Computed values

Within PBEsol, the close-packed B-type step (triangular microfacet) on the (111) surface of lead in Fm-3m (one atomic layer in height, derived from (332) without reconstruction, steps separated by terraces of width 16.1 Å) is found to have a lowering of the step energy by relaxation (per period) of 69 meV, a number of missing neighbours per period (within 4.18 Å, beyond the terraces') of 2, a step period of 3.49 Å and a step height of 2.85 Å.
The step along [1-11] on the (110) surface of Mo in Im-3m (unreconstructed, one layer high, from the vicinal (6 5 -1) surface with terraces 14.1 Å wide) was studied in PBEsol, where its lowering of the step energy by relaxation (per period) equals 177 meV, its number of missing neighbours per period (within 3.25 Å, beyond the terraces') equals 2, its step period equals 2.71 Å and its step height equals 2.21 Å.
Within PBEsol, the close-packed A-step edge (square microfacet) on the (111) face of cobalt disilicide (CaF2 structure, single-trilayer step on unreconstructed (112) vicinal, complete Si/Co/Si terraces of width 8.7 Å, next-to-lowest-energy PBEsol edge termination at the center of the chemical potential window, 5-coordinate Si as its least coordinated site, stoichiometry preserved) is found to have a lowering of the step energy by relaxation (per period) of 63 meV, a number of missing neighbours per period (within 2.76 Å, beyond the terraces') of 2.67, a step period of 3.76 Å and a step height of 3.07 Å.
The ledge along [010] on the (100)-oriented surface of titanium nitride in Fm-3m (one atomic layer in height, derived from (501) without reconstruction, steps separated by terraces of width 10.5 Å) was studied in PBEsol, where its lowering of the step energy by relaxation (per period) equals 488 meV, its number of missing neighbours per period (within 2.53 Å, beyond the terraces') equals 2, its step period equals 4.21 Å and its step height equals 2.11 Å.
Within PBEsol, the ledge along [1-10] on the (110)-oriented surface of ruthenium aluminide in Pm-3m (one-layer step without reconstruction, taken from a (4 4 -1) vicinal with 11.9 Å terraces, most stable PBEsol edge at the centre of the chemical potential window, lowest coordination at Al (CN 7), 0.5 more Al per period along the step than bulk and terraces account for) is found to have a lowering of the step energy by relaxation (per period) of 91 meV, a number of missing neighbours per period (within 3.09 Å, beyond the terraces') of 4, a step period of 4.21 Å and a step height of 2.11 Å.
Within PBEsol, the step along [1-11] on the (110) surface of MoSi2 (C11b structure, unreconstructed, one layer high, from the vicinal (4 3 -1) surface with terraces 13.7 Å wide, lowest-energy edge termination in PBEsol at midway chemical potentials, whose least coordinated atom is Si with 5 neighbours, stoichiometric) is found to have a lowering of the step energy by relaxation (per period) of 122 meV, a number of missing neighbours per period (within 3.13 Å, beyond the terraces') of 4, a step period of 4.52 Å and a step height of 2.26 Å.
Within PBEsol, the ledge along [1-12] on the (110)-oriented surface of copper in Fm-3m (one atomic layer in height, derived from (5 3 -1) without reconstruction, steps separated by terraces of width 4.1 Å) is found to have a lowering of the step energy by relaxation (per period) of 12 meV, a number of missing neighbours per period (within 3.03 Å, beyond the terraces') of 1, a step period of 4.37 Å and a step height of 1.26 Å.
Within PBEsol, the close-packed steps (A and B in turn) on the (0001) surface of Ru in P63/mmc (unreconstructed, one layer high, from the vicinal (0 1 -1 12) surface with terraces 14.0 Å wide, mean of two alternating steps) is found to have a lowering of the step energy by relaxation (per period) of 119 meV, a number of missing neighbours per period (within 3.15 Å, beyond the terraces') of 2, a step period of 2.69 Å and a step height of 2.12 Å.